DFT results

Calculations on wurtzite GaN co-doped with Ca (16.7% of cation sites) and Hf (16.7% of cation sites) ((0001) film at -2% biaxial strain, one quasi-random Ga32Ca8Hf8N48 cell, single domain) with r²SCAN+rVV10 (remark: this method missed its lab check) yield a piezoelectric constant d33,f of a clamped film (along its normal) of 3.34 pm/V.
With r²SCAN+rVV10, we obtain for wurtzite ZnO alloyed with Cd at 25% of the cation sites ((0001) film at +2% biaxial strain, one quasi-random Zn36Cd12O48 cell, single domain) (remark: this method missed its lab check) a piezoelectric constant d33,f of a clamped film (along its normal) of 12.30 pm/V.
With DFT-LDA, we obtain for wurtzite GaN alloyed with La at 33.3% of the cation sites ((0001) film at +2% biaxial strain, one quasi-random Ga32La16N48 cell, single domain) (remark: the same calculation in r2SCAN+rVV10 missed its lab check; functionals disagree widely) a piezoelectric constant d33,f of a clamped film (along its normal) of 7.67 pm/V.
Calculations on polar o-HfO₂ with 6.25% of the cations replaced by Sr and 3.12% of the O sites left vacant as compensation ((111) film at +2% biaxial strain, one quasi-random Hf30Sr2O62 cell, single domain, axis 1 the long one and 3 along the polarization as counted from fluorite) with r2SCAN meta-GGA (remark: not checked against measurements; the polar phase is strongly distorted) yield a piezoelectric constant d33,f of a clamped film (along its normal) of 2.43 pm/V.
With DFT-LDA, we obtain for polar orthorhombic (Pca21) ZrO2 with Sr on 3.12% of the cation sites and compensating vacancies on 1.56% of the O sites ((001) film at -2% biaxial strain, one quasi-random Zr31SrO63 cell, single domain, axis 1 the long one and 3 along the polarization as counted from fluorite) (remark: not checked against measurements; functionals disagree widely) a piezoelectric constant d33,f of a clamped film (along its normal) of -3.36 pm/V.
Calculations on wurtzite-structure AlN with 6.25% cation-site occupancy by hafnium and 2.08% charge-compensating metal-site vacancies ((0001) film at -2% biaxial strain, one quasi-random Al44Hf3N48 cell, single domain) with r²SCAN+rVV10 (remark: this method missed its lab check) yield a piezoelectric constant d33,f of a clamped film (along its normal) of 3.33 pm/V.
With r²SCAN+rVV10, we obtain for polar o-Hf₀.₅Zr₀.₅O₂ with 6.25% of the cations replaced by Er and 1.56% of the O sites left vacant as compensation ((001) film at -2% biaxial strain, one quasi-random Hf15Zr15Er2O63 cell, single domain, axis 1 the long one and 3 along the polarization as counted from fluorite) (remark: not checked against measurements) a piezoelectric constant d33,f of a clamped film (along its normal) of -2.18 pm/V.
Calculations on wurtzite Al₀.₆₇Sc₀.₃₃N alloyed with Y at 8.33% of the cation sites ((0001) film at -1% biaxial strain, one quasi-random Al28Sc16Y4N48 cell, single domain) with r²SCAN+rVV10 (remark: this method missed its lab check) yield a piezoelectric constant d33,f of a clamped film (along its normal) of 10.55 pm/V.
Calculations on Al-doped, O-deficient Pca2_1 ZrO₂ with Al on 6.25% of cation sites and O vacancies on 1.56% (charge-compensating) plus 1.56% (uncompensated) of the O sites (stress-free, one quasi-random Zr30Al2O62 cell, single domain, axis 1 the long one and 3 along the polarization as counted from fluorite) with DFT-LDA (remark: not checked against measurements) yield a piezoelectric constant d33,f of a clamped film (along c) of -3.65 pm/V.
Calculations on polar o-ZrO₂ with 6.25% of the cations replaced by Al and 1.56% of the O sites left vacant as compensation ((001) film at -1% biaxial strain, one quasi-random Zr30Al2O63 cell, single domain, axis 1 the long one and 3 along the polarization as counted from fluorite) with r²SCAN+rVV10 (remark: not checked against measurements) yield a piezoelectric constant d33,f of a clamped film (along its normal) of -5.09 pm/V.
Calculations on wurtzite GaN co-doped with Mg (16.7% of cation sites) and Ti (16.7% of cation sites) ((0001) film at 0% biaxial strain, one quasi-random Ga32Mg8Ti8N48 cell, single domain) with r2SCAN meta-GGA (remark: the same calculation in r2SCAN+rVV10 missed its lab check) yield a piezoelectric constant d33,f of a clamped film (along its normal) of 3.71 pm/V.
Calculations on polar orthorhombic (Pca21) HfO2 with Ga on 12.5% of the cation sites and Ta on 12.5% of the cation sites (stress-free, one quasi-random Hf24Ga4Ta4O64 cell, single domain, axis 1 the long one and 3 along the polarization as counted from fluorite) with DFT (PBEsol) (remark: not checked against measurements; functionals disagree widely) yield a piezoelectric constant d33,f of a clamped film (along c) of -4.63 pm/V.